First-principles data

According to r2SCAN, La4Ni3O9 (Immm) has a D_calc of 7.09 g/cm3, an E_hull (compound itself excluded from the hull) of 53 meV atom⁻¹, a cohesive energy E_c of 6.14 eV/atom and a density of states at the Fermi energy of 0.14 per eV per atom.

At the r2SCAN level, CoSe2Zn (P3m1) shows a total magnetic moment per atom of 0.0 Bohr magnetons per atom.

According to r2SCAN, AsCaEu (R3m) has a total magnetic moment per atom of 2.6 Bohr magnetons per atom.

According to AFQMC on cohesion (with the RPA's size correction), CsK2P (Fm-3m) has an auxiliary-field QMC cohesive energy E_coh of 1.77 eV/atom and a fraction of the cohesive energy due to electron correlation of 67 %.